First-principles data

HSE gives the In2Ga3PAs4(1 0 0) surface in Imm2, no. 44 (thickness t = 8.2 Å) a surface energy of 0.60 J/m2. r2SCAN+SOC predicts that a Pb dopant on an In site in Mg7In in Fm-3m, no. 225 (1 of 8 replaced) has an electronic density of states near the Fermi level (within about 0.4 eV) of 0.378 states/eV per atom. PBEsol+DMFT gives the (100) surface of CrIr in Cmmm (5.7 Å film) a largest persistent d-electron local moment in the paramagnet of 3.246 μ_B and a maximum short-time (τ = 0) d-shell moment of 3.613 μ_B. PET-MAD-S 1.6 (machine-learned potential) predicts that a Cu dopant on a Pd site in Mg2YPd in Cmcm, no. 63 (1 of 6 replaced) has a substitutional energy of 1.44 eV. HSE gives BeHgPb2S4 in P-42m, no. 111 (remark: doubtful: it includes the strain energy of another functional's geometry) a mixing energy relative to BeHg3S4 and BePb3S4 in the P-43m structure of 14.94 meV/atom. MS0 predicts that a Ge dopant on a N site (site 3 of 4) in In3N2P in P1, no. 1 (1 of 8 replaced) (remark: doubtful: it includes the strain energy of another functional's geometry) has a substitutional energy of 0.78 eV. r²SCAN gives Mg5Zr2Ta2 in Immm a mean bond length at the Ta site for 12-fold coordination of 3.105 Å. TM gives a neutral Zr vacancy (site 2 of 3) in Zr3S4Te2 in P3m1 (36-atom cell) (remark: doubtful: the cell, or its vacuum, may be too small for this result) an electronic density of states near the Fermi level (within about 0.4 eV) of 0.246 states/eV per atom. GGA-PBEsol gives the (100) surface of SrMg2In6 in Immm (4.4 Å film) an electronic density of states near the Fermi level (within about 0.2 eV) of 0.398 states/eV per atom. r²SCAN predicts that the (110) surface of CoB in Pnma (5.2 Å film) (remark: doubtful: it includes the strain energy of another functional's geometry) has a surface energy of 2.94 J/m2. AM05 gives AlB2-type MgB2 in P6/mmm an electronic density of states near the Fermi level (within about 0.4 eV) of 0.234 states/eV per atom. HSE predicts that neutral B on the C site in YPdBC in P4/nmm, no. 129 (32 atoms per supercell, pure elements as reference) (remark: doubtful: it includes the strain energy of another functional's geometry) has an energy of formation of 1.25 eV.